Relaxed structures from a DFT study of the aqueous oxidation of the Si-H bond of Si(SiH3)F2-H (a cluster model of silicon) by H2O2 with F⁻; 3 further explicit waters, its parts already together, multistep oxidation

They can include metastable forms and fragments. Learned potentials proposed many of the starting structures.

The reactants' complex (3 F, 12 H, 5 O and 2 Si atoms, charge -1, singlet), relaxed in B3LYP-D4 in a continuum of water:
22
pbc="F F F"
F 1.264 -2.816 1.047
Si 1.167 -1.241 0.616
F 2.233 -0.582 1.675
Si 2.089 -0.999 -1.514
H -0.137 -0.767 1.081
O 1.002 1.543 -0.007
O 0.099 2.042 -1.015
F -1.743 0.289 -1.16
O -2.646 0.828 1.205
O -0.805 -2.115 -1.024
O -0.433 2.067 2.188
H 1.204 -0.252 -2.433
H 3.396 -0.295 -1.418
H 2.336 -2.351 -2.084
H 0.54 1.801 0.842
H -0.605 1.318 -1.086
H -2.798 -0.013 1.661
H -2.333 0.576 0.288
H -1.209 -1.208 -1.144
H -0.693 -2.469 -1.919
H -1.279 1.639 1.89
H -0.65 3.004 2.31

The products' complex (3 F, 12 H, 5 O and 2 Si atoms, charge -1, singlet), relaxed in B3LYP-D4 in a continuum of water:
22
pbc="F F F"
F -0.292 -0.693 -1.908
Si -0.656 0.739 -1.162
F 0.387 1.553 -2.267
Si -2.429 2.081 -1.919
H 0.091 0.859 1.013
O 0.356 1.143 0.104
O -0.654 -2.132 1.489
F -1.736 -0.158 -0.108
O 2.813 -0.061 -0.024
O -0.152 0.293 2.685
O 1.854 -2.594 0.427
H -2.745 1.761 -3.342
H -2.055 3.524 -1.886
H -3.696 1.938 -1.151
H -1.112 -1.571 0.83
H 0.222 -2.334 1.078
H 1.974 0.46 0.026
H 3.361 0.268 0.705
H -0.284 -0.651 2.42
H 0.683 0.304 3.176
H 2.239 -1.699 0.251
H 1.83 -3.03 -0.438

An intermediate (3 F, 12 H, 5 O and 2 Si atoms, charge -1, singlet), relaxed in B3LYP-D4 in a continuum of water:
22
pbc="F F F"
F 1.612 0.847 -0.164
Si 1.76 -0.116 1.186
F 3.422 0.323 1.337
Si 2.373 -2.362 0.848
H 1.416 0.55 2.461
O -2.25 0.905 -2.036
O -3.303 0.831 -1.051
F 0.012 -0.526 0.998
O -0.35 2.739 -1.005
O -0.86 -1.3 -1.462
O -1.823 1.544 1.109
H 3.06 -2.887 2.063
H 1.241 -3.278 0.545
H 3.349 -2.461 -0.274
H -1.756 0.045 -1.894
H -2.833 1.093 -0.209
H -0.985 2.16 -1.481
H 0.4 2.151 -0.803
H -1.399 -2.102 -1.38
H -0.561 -1.098 -0.548
H -1.295 2.172 0.571
H -1.229 0.77 1.19

An intermediate (3 F, 12 H, 5 O and 2 Si atoms, charge -1, singlet), relaxed in B3LYP-D4 in a continuum of water:
22
pbc="F F F"
F 0.972 -1.09 0.747
Si 0.88 -0.964 -0.919
F 2.461 -1.653 -1.052
Si -0.114 -2.826 -1.974
H 1.371 0.319 -1.496
O -1.811 -0.863 -0.353
O -0.695 -0.057 -0.819
F -1.479 2.013 2.59
O -0.702 2.315 0.371
O 1.977 2.782 0.348
O -1.325 -0.703 2.33
H -0.54 -3.853 -0.979
H -1.307 -2.489 -2.799
H 0.851 -3.512 -2.882
H -1.727 -0.805 0.637
H 0.262 2.551 0.376
H -1.119 2.167 1.592
H -0.739 1.421 -0.084
H 2.316 2.167 -0.323
H 2.249 3.659 0.034
H -0.384 -0.834 2.117
H -1.399 0.254 2.538
